Calculated properties

## bare TiN(100) versus amorphous Si3N4 with 4.3 NH2 and 4.3 NH per nm², initial uptake of (2,4-dimethylpentadienyl)(ethylcyclopentadienyl)ruthenium after the inhibitor acetylacetone (enol) (100 Pa; a full layer wherever it stays), precursor at 10 Pa
transition-state theory on rev-vdW-DF2//r²SCAN+rVV10 (no better than guessing on published processes) results
remark: this method missed its lab check on sticking probabilities; first steps on ideal surfaces, not a film's selectivity; one patch of a glass that a learned potential made; the limits are for a further step that takes 1 s or no time; the slab has a lower form; this approach missed its lab check on selectivity; uptake on Si3N4 may be too low; uptake on TiN(100) is rough
lower bound on log₁₀(r_TiN(100)/r_Si₃N₄) at 150 °C: -57.1
upper limit of log10 of the uptake rate on TiN(100) over that on Si₃N₄ at 150 °C: -49.8